r2SCAN gives an In atom (neighbours O at 2.07, 2.08, 2.08, 2.16 and 2.17 Å; nearest metal Ga at 3.05 Å; 2.6 Å from the defect) at an O vacancy holding one H (charge 0; as H on metal; the missing O was bonded to 3 In and 1 Zn; nearest metals Zn at 1.8 Å, In at 2.2 Å, In at 2.4 Å, In at 2.6 Å and Zn at 3.0 Å) in amorphous InGaZnO4 (a-InGaZnO4) (remark: a learned potential made the glass; it may ionize in a larger cell; this form is never the stable one in HSE06) a s-orbital spin population in the atom's PAW sphere of 0.006 electrons, a p contribution to the atom's net spin in its projector augmented-wave (PAW) sphere of 0.002 electrons and an atomic d spin population ρd within the PAW radius of 0.001 electrons.